PBE0@PBE run on Si₂CN₄ (Aea2, #41), (100) face, 8.3 Å slab finished: electron affinity = 2.01 eV
PBEsol run on SnPbSi₄C₅Ge (Cm, #8) finished: E_form = 0.50 eV per atom
PBEsol run on GeSi₃ (Pmn2₁, #31), (100) face, hydrogen-terminated film, 7.8 Å thick finished: computed minimum vertical band gap = 1.098 eV
PW91 run on Ti₃V₂Si₃ (P6₃/mcm, #193), vanadium-site manganese (Mn_V), on 1 of 8 sublattice sites finished: mean density of states in a window of roughly ±0.4 eV centred on EF = 0.689 states/eV per atom